DFT results

Task: estimate the DFT-PBEsol result for Li2VNbO6 in P4/m, #83.
Answer: Debye temperature from elastic constants 774.6 K

Q: What does PET-MAD-S 1.6 (machine-learned potential) give for Ta2NbCrN4 in P3m1, #156 (under biaxial strain of +2.4% in the (0001) plane)?
A: The energy relative to the unstrained structure is 11.32 meV/atom and the mean in-plane stress σ∥ (positive = tensile) is 5.173 GPa.

Q: What does WC give for MgHfSi in P63/mmc, #194?
A: The electronic DOS in a window of about ±0.2 eV centered on the Fermi energy is 0.766 states/eV per atom.

Task: estimate the DFT-PBE result for Ti2IrPtSi4 in Pm, #6.
Answer: electronic DOS in a window of about ±0.2 eV centered on the Fermi energy 0.447 states/eV per atom

Q: What does DFT-r2SCAN give for Ca2ZrHfO6 in P4/mmm?
A: The computed bandgap energy is 4.02 eV.

Q: What does MACE-MPA-0 (machine-learned potential) give for CdHgBeTe3 in P3m1, #156 (-1.5% uniaxial deformation along [1-100])?
A: The cell volume per atom is 31.9 Å³ per atom.

Task: estimate the DFT-PBEsol result for ordered In0.5Ga0.5As in Pmn21, #31.
Answer: cell volume per atom 25.3 Å³ per atom

Task: estimate the PBE+D3(BJ) result for VSn2S6 in P-3m1.
Answer: electronic DOS in a window of about ±0.2 eV centered on the Fermi energy 0.293 states/eV per atom, DOS spin polarization near EF 85.78 % and largest single-site spin moment (m_max) 1.082 μ_B

Q: What does DFT (LDA) give for CaMnSO2 in P4/mmm, #123 (6 GPa)?
A: The magnetic moment is 0.00 μB per atom.

Task: estimate the DFT (LDA) result for Na2MnF4 in I4/mmm, #139.
Answer: electron band mass 0.56 m0

Task: estimate the DFT-PBE result for ordered In0.5Al0.5P0.5As0.5 in R3m, #160 ((0001) plane strained biaxially by +3%, remaining dimensions unchanged).
Answer: computed bandgap energy 0.61 eV

Task: estimate the DFT-PBE result for B2NSb in R3m, #160.
Answer: electronic DOS in a window of about ±0.2 eV centered on the Fermi energy 0.201 states/eV per atom and mean Fermi velocity ⟨vF⟩ 4.558 10⁵ m/s